Calculated properties

| Compound | System | Method | Remark | Result |
|---|---|---|---|---|
| Si(111) capped by a monolayer of H, one on each topmost Si | etch step (*Si)SiH2(OH) + HF(g) + H2O(g) → *SiH + H2O(g) + SiH2F(OH)(g) (HF breaking the last Si-Si back bond, with H2O as the proton's relay), 1.15 nm² cell | r2SCAN+rVV10 | not checked against measurements | co-adsorption energy of both molecules before reaction (negative if bound) -0.98 eV; reaction energy (from the separated reactants to the separated products) -1.30 eV; reaction energy (from the separated reactants to the adsorbed products, before desorption) -1.68 eV; desorption energy of both gaseous products 0.38 eV |
| amorphous SiO2 with 4.1 OH per nm² | etch step (*O)2Si(OH)2 + H2O(g) + H2O(g) → (*O)Si(OH)3 + *OH + H2O(g) (H2O breaking the Si-O back bond, with a second H2O as the proton's relay; once the site has reacted with 1 H2O), at the Si that starts bonded to O at 1.62, O at 1.63, O at 1.63 and O at 1.64 Å, whose 1.63 Å bond breaks, 1.45 nm² cell | RPBE//r2SCAN+rVV10 | not checked against measurements; one patch of a glass that a learned potential made; one site of one small amorphous model; the surface is metastable, as it has a lower form | co-adsorption energy of both molecules before reaction (negative if bound) -0.89 eV; reaction energy (from the separated reactants to the separated products) -0.21 eV; reaction energy (from the separated reactants to the separated products, at the best site found) -0.51 eV; reaction energy (from the separated reactants to the adsorbed products, before desorption) -0.45 eV; desorption energy of the gaseous product 0.25 eV |